First-principles data

When Y at the Σ13 (510)[001] symmetric tilt grain boundary in bcc Mo (one solute atom per 0.76 nm²) is calculated with PBEsol (remark: only its sign in r2SCAN was checked against measurements), the solute-induced change in the work of separation per solute atom in the Rice-Wang model, lowest-energy site on either fracture surface (negative = embrittling) is -1.43 eV.